Calculated properties

La₂SeSO₆Cl₂ (Pm) by DFT-LDA -> energy of mixing ΔE_mix (reference states: LaSeO₃Cl and LaSO₃Cl, both in space group P21/m) 1.328 meV atom⁻¹